Calculated properties

At the r²SCAN level, Sn incorporated on the In sublattice (site 2 of 2) in tetragonal Sc₁₂ZnIn₃ (space group P4/mmm) (1 in 6) shows a lattice constant a of 4.495 Å, a lattice constant c of 17.92 Å, a mean distance from the doped site to its 12 nearest neighbours of 3.191 Å and a change in volume per atom of -0.160 %.
According to r²SCAN, As incorporated on the Te sublattice (site 4 of 5) in monoclinic Pb₅Cd₂Se₂Te₅ (space group Cm) (1 in 15) (remark: doubtful: the cells may differ in a second way, such as a distortion that only some of them made, so their differences needn't come from the stated change) has a lattice constant a of 7.903 Å, a lattice constant b of 4.363 Å and a change in volume per atom of 0.892 %.
At the r²SCAN level, Bi substituting for Zr in SrZrO3 (space group Pnma) (1 in 8) shows a lattice constant a of 5.873 Å, a lattice constant b of 8.249 Å, a lattice constant c of 5.815 Å, a mean distance from the doped site to its 6 nearest neighbours of 2.205 Å and a change in volume per atom of 1.431 %.
According to r²SCAN, Sr4Zn3Ge (space group Pmm2) has a lattice constant a of 4.479 Å, a lattice constant b of 4.662 Å and a lattice constant c of 11.81 Å.
According to r2SCAN+D3(BJ), trigonal Hf₂Sn₂S₇Se (space group P3m1) has a lattice constant a of 3.660 Å and a lattice constant c of 23.91 Å.
According to r²SCAN, monoclinic Ag₂Cu₂TeO₆ (space group C2/m) (remark: not the ground state) has a lattice constant a of 5.611 Å, a lattice constant b of 8.768 Å, a lattice constant c of 6.167 Å, a density of 6.238 g/cm³, a mean distance to the nearest neighbour of 1.987 Å and a β of the conventional cell of 96.24 °.
At the r²SCAN level, tetragonal Mg₃Sc₄Hf (space group P4/mmm) shows a lattice constant a of 3.261 Å, a lattice constant c of 17.61 Å, a density of 3.824 g/cm³, a mean distance to the nearest neighbour of 3.169 Å and a shortest distance between two atoms of 3.152 Å.
At the r²SCAN level, orthorhombic Ba₂Au₄AgZn₃ (space group C222) shows a lattice constant a of 6.683 Å, a lattice constant b of 6.758 Å and a lattice constant c of 10.25 Å.
At the r²SCAN level, Ti incorporated on the Sc sublattice (next to 1 Co, 4 Rh, 6 Sc and 3 Zn) in rhombohedral Sc₄Rh₂CoZn (space group R-3m) (1 in 16) shows a lattice constant a of 4.526 Å, a lattice constant c of 22.30 Å, a mean distance from the doped site to its 14 nearest neighbours of 2.936 Å and a change in volume per atom of -0.773 %.
According to GGA-PBEsol, Lu incorporated on the Nb sublattice in pyrochlore Ca₂Nb₂O₇ (1 in 8) has a lattice constant a of 10.44 Å, a mean distance from the doped site to its 6 nearest neighbours of 2.157 Å and a change in volume per atom of 1.024 %.
At the GGA-PBEsol level, a (0001) film of Fe₂Co₃ (about 8 Å thick ({111} on the underlying cubic axes)) shows a lattice constant a of 3.938 Å, a mean distance to the nearest neighbour of 2.329 Å and a height between the outermost atoms of 6.928 Å.
At the r²SCAN level, Sb incorporated on the As sublattice (site 2 of 2) in tetragonal ordered La₄As₂.₅P₀.₅ (space group I-4) (20% Sb) shows a lattice constant a of 9.255 Å, a lattice constant c of 9.334 Å, a mean distance from the doped site to its 8 nearest neighbours of 3.315 Å and a change in volume per atom of 2.946 %.
At the GGA-PBEsol level, tetragonal CrNiN₂ (space group I-42d) (remark: doubtful) shows a lattice constant a of 4.280 Å, a lattice constant c of 8.578 Å, a density of 5.862 g/cm³, a mean distance to the nearest neighbour of 1.829 Å and a shortest distance between two atoms of 1.802 Å.
At the r²SCAN level, tetragonal MgLaSn₆ (space group P4/mmm) shows a lattice constant a of 6.908 Å and a lattice constant c of 4.447 Å.
At the GGA-PBEsol level, Ce incorporated on the La sublattice in orthorhombic LaAuPb (space group Cmc2₁) (1 in 8) shows a lattice constant a of 4.840 Å, a lattice constant b of 8.383 Å, a lattice constant c of 7.740 Å, a mean distance from the doped site to its 14 nearest neighbours of 3.469 Å and a change in volume per atom of -0.510 %.
According to r²SCAN, rhombohedral Ba₄Ag₂Ga (space group R-3m) has a lattice constant a of 5.795 Å and a lattice constant c of 28.10 Å.
At the r²SCAN level, rhombohedral La₃SnO (space group R-3m) shows a lattice constant a of 7.157 Å and a lattice constant c of 8.763 Å.
At the HSE level, Al incorporated on the Ga sublattice in orthorhombic perovskite LaGaO₃ (25% Al) shows a lattice constant a of 5.455 Å, a lattice constant b of 7.724 Å, a lattice constant c of 5.479 Å, a mean distance from the doped site to its 6 nearest neighbours of 1.918 Å and a change in volume per atom of -2.144 %.
According to r²SCAN, HfZrTaSi6 (space group P2) has a lattice constant a of 4.878 Å, a lattice constant b of 6.755 Å and a lattice constant c of 4.904 Å.
According to r²SCAN, orthorhombic Hf₂CN (space group Pmm2) has a lattice constant a of 4.571 Å, a lattice constant b of 4.572 Å and a lattice constant c of 9.156 Å.
According to r²SCAN, Cd substituting for Ga in Y5Ru2Ga (space group Fmmm) (1 in 4) has a lattice constant a of 10.81 Å, a lattice constant b of 10.81 Å, a lattice constant c of 13.48 Å, a mean distance from the doped site to its 10 nearest neighbours of 3.312 Å and a change in volume per atom of 0.703 %.
At the r²SCAN level, Ag incorporated on the Cu sublattice (4-fold site) in orthorhombic Cu₃InO₆ (space group Cmmm) (1 in 9) shows a lattice constant a of 6.963 Å, a lattice constant b of 9.732 Å, a lattice constant c of 3.130 Å, a mean distance from the doped site to its 4 nearest neighbours of 1.945 Å and a change in volume per atom of 1.928 %.
According to r²SCAN, triclinic In₄Ga₃P₃Sb₄ (space group P1) has a lattice constant a of 4.303 Å, a lattice constant b of 9.613 Å and a lattice constant c of 10.56 Å.
At the r²SCAN level, tetragonal Ca₈BiSb₅ (space group I-4) shows a lattice constant a of 9.514 Å and a lattice constant c of 9.479 Å.
At the r²SCAN level, Ti incorporated on the Sc sublattice in tetragonal ScSnTe (space group P4/nmm) (1 in 8) shows a lattice constant a of 4.081 Å, a lattice constant c of 8.953 Å, a mean distance from the doped site to its 9 nearest neighbours of 3.051 Å and a change in volume per atom of -1.708 %.
At the r²SCAN level, Rh incorporated on the vanadium sublattice in A15-type V₃Ge (1 in 24) shows a lattice constant a of 4.732 Å, a mean distance from the doped site to its 14 nearest neighbours of 2.770 Å and a change in volume per atom of -0.233 %.
According to r²SCAN, Cd substituting for Ta (6-fold site) in Ta3B2 (space group P4/mbm) (1 in 24) has a lattice constant a of 6.186 Å, a lattice constant c of 3.308 Å, a mean distance from the doped site to its 6 nearest neighbours of 2.555 Å and a change in volume per atom of 0.772 %.
Experimentally, AgF (Fm-3m) has a = 4.92 Å (rocksalt, 298 K) and a density of 7.076 g/cm³ (rock salt (B1)). According to r²SCAN, rock-salt AgF (space group Fm-3m) has a lattice constant a of 4.919 Å, a density of 7.079 g/cm³, a mean distance to the nearest neighbour of 2.460 Å and a mean distance from Ag to its 6 nearest neighbours of 2.460 Å.
According to GGA-PBEsol, SrRuFeGe2 (space group I-4m2) has a lattice constant a of 4.087 Å and a lattice constant c of 10.79 Å.
At the r²SCAN level, Pb incorporated on the In sublattice (next to 5 In and 6 Pd) in monoclinic PdIn (space group C2/m) (1 in 15) shows a lattice constant a of 13.23 Å, a lattice constant b of 4.435 Å, a lattice constant c of 7.604 Å, a mean distance from the doped site to its 11 nearest neighbours of 3.063 Å and a change in volume per atom of 0.771 %.
At the r²SCAN level, Si incorporated on the Ru sublattice in orthorhombic RuB₂ (space group Pmmn) (6.25% Si) shows a lattice constant a of 2.870 Å, a lattice constant b of 4.644 Å, a lattice constant c of 4.019 Å, a mean distance from the doped site to its 8 nearest neighbours of 2.159 Å and a change in volume per atom of -0.386 %.
According to r²SCAN, Al incorporated on the Mg sublattice (site 1 of 2) in monoclinic MgCd₂ZnO₄ (space group Cm) (1 in 4) has a lattice constant a of 12.52 Å, a lattice constant b of 3.369 Å, a lattice constant c of 11.83 Å, a mean distance from the doped site to its 4 nearest neighbours of 1.799 Å and a change in volume per atom of -0.749 %.